crystal	space group	system	functional	result
CoPd₇As₂	I4/mmm, no. 139	-	PBEsol	average volume per atom 15.3 Å³/atom
YNiHfN₃	C2, no. 5	-	r2SCAN	average volume per atom 11.7 Å³/atom
ScGaSb2	Cmcm	-	r2SCAN+rVV10	average volume per atom 24.3 Å³/atom
NiAu₄S₃	C2/m, no. 12	-	r2SCAN	theoretical density 7.75 g/cm³; decomposition energy ΔE_d (compound minus competing phases) 74 meV atom⁻¹; cohesive energy (E_coh) 3.54 eV/atom
Cr₈B	Cmcm, no. 63	-	r2SCAN	computed bandgap 0.00 eV
ScVWO₇	Cm, no. 8	-	r2SCAN+rVV10	average volume per atom 13.0 Å³/atom
NaAgSe	P4/nmm, no. 129	-	r2SCAN	energy difference (half-Heusler minus reference structure) 56 meV atom⁻¹
BaSeS2	P-421m	(111) surface	r2SCAN+rVV10	γ_surf 0.52 J m⁻²
ScMoN₂	C2/m, no. 12	-	r2SCAN	net magnetization 0.00 μB/atom
NiPd₆InTe	C2/m, no. 12	double counting: fixed, bands: pbesol, kelvin: 600	PBEsol+DMFT at 600 K with a fixed double counting	DMFT magnetic-ion character of the band-edge states (lesser of the two edge values, 0 if there is no gap or a broad band defines it) 0.00 %
TaRe₂C₂	P3̄m1, no. 164	-	r2SCAN	heat of formation -0.07 eV/atom
LaNi₂Rh₅B₂	Cmmm, no. 65	-	PBEsol	heat of formation -0.35 eV/atom